With HSE, we obtain for a gallium monovacancy in zinc-blende GaP (F4̄3m) (charge -2, spin 1/2, about C3v symmetry, nucleus: Ga with 4 P at 2.33 to 2.40 Å, 5.8 Å from the atom with the most spin, mean of 3 alike) (remark: the isotropic part lacks core polarization) an A_iso(⁶⁹Ga) of 30.4 MHz and a Ga-69 dipolar hyperfine constant A_dip (A∥ = A_iso + 2A_dip) of 3.60 MHz.